tetragonal RbCuCl2F (space group I4/mcm, no. 140) by DFT-r2SCAN => energy of formation -1.7 eV per atom
rhombohedral Ni2VReO6 (space group R3, no. 146) by DFT-r2SCAN => energy of formation -1.7 eV per atom
CrSeCl (space group P3m1) by r²SCAN+rVV10 => energy of formation -1.2 eV per atom
cubic VF2 (space group Pa-3, no. 205) by r²SCAN+U+rVV10 => energy of formation -3.0 eV per atom
tetragonal Ag4MgSnTe4 (space group P4mm, no. 99) by HSEsol => energy of formation -0.2 eV per atom
AgAsS2 (space group Cc) by DFT-PBE => energy of formation -0.1 eV per atom
tetragonal AgHg2GaSe4 (space group I-42m, no. 121) by r²SCAN+rVV10 => energy of formation -0.4 eV per atom
NiCrSe2 (space group R3m) by DFT-r2SCAN => energy of formation -0.5 eV per atom
rhombohedral MnPtO3 (space group R-3, no. 148) by DFT-r2SCAN => energy of formation -1.2 eV per atom
tetragonal Hf2MnCu (space group P4/mmm, no. 123) by DFT-r2SCAN => energy of formation -0.1 eV per atom
tetragonal V2MoO6 (space group P4_2/mnm, no. 136) by DFT-r2SCAN => energy of formation -2.5 eV per atom
rhombohedral MgVO3 (space group R-3, no. 148) by DFT-PBEsol => energy of formation -2.6 eV per atom
trigonal GeAs4Te4 (space group P-3m1, no. 164) by r²SCAN+rVV10 => energy of formation 0.0 eV per atom
tetragonal CsLi2FeF6 (space group I4mm, no. 107) by r²SCAN+U => energy of formation -2.9 eV per atom
monoclinic RbMn2S4 (space group P2/m, no. 10) by DFT-PBE => energy of formation -0.8 eV per atom
orthorhombic BaUS3 (space group Pnma, no. 62) by r²SCAN+rVV10 => energy of formation -2.1 eV per atom
Rb3Mg2Br4F7 (space group I4/mmm) by r²SCAN+rVV10 => energy of formation -2.6 eV per atom
tetragonal Na2CdHfF8 (space group I-4, no. 82) by DFT-r2SCAN => energy of formation -3.3 eV per atom
MgTe (space group F-43m) by DFT-PBEsol => energy of formation -0.8 eV per atom [measured: MgTe (wurtzite, P63mc): formation enthalpy -209.2 kJ/mol (298 K)]
monoclinic Zr2NiAs (space group P2_1/m, no. 11) by DFT-r2SCAN => energy of formation -0.9 eV per atom
TeO2 (space group I-42d) by r²SCAN+D4 => energy of formation -1.0 eV per atom [measured: TeO2 (P41212): formation enthalpy -322.4 kJ/mol (298 K)]
hexagonal FeInO3 by r²SCAN+U => energy of formation -1.8 eV per atom
Dy2GeI2 (space group P-3m1) by r²SCAN+rVV10 => energy of formation -1.4 eV per atom
cubic LuRh2In (space group Fm-3m, no. 225) by DFT-r2SCAN => energy of formation -0.9 eV per atom
ZrNb2H4 (space group I41/a) by DFT-r2SCAN => energy of formation -0.4 eV per atom
tetragonal YMn6Au3 (space group P4/mmm, no. 123) by DFT-r2SCAN => energy of formation -0.3 eV per atom
NaFeO2 (space group I-4m2) by r²SCAN+U => energy of formation -1.7 eV per atom [measured: NaFeO2 (phase not stated): formation enthalpy -706.1 kJ/mol (298.15 K)]
ZnGeN2 (space group I-42d) by r²SCANh => energy of formation -0.3 eV per atom
monoclinic Al2Ti2O7 (space group Cm, no. 8) by DFT-r2SCAN => energy of formation -3.3 eV per atom
orthorhombic NbReB (space group Cmcm, no. 63) by DFT-r2SCAN => energy of formation -0.5 eV per atom
tetragonal Li4SiBr8 (space group P-42m, no. 111) by DFT-r2SCAN => energy of formation -1.4 eV per atom
rhombohedral Ac2FeCrO6 (space group R-3, no. 148) by r²SCAN+U => energy of formation -3.0 eV per atom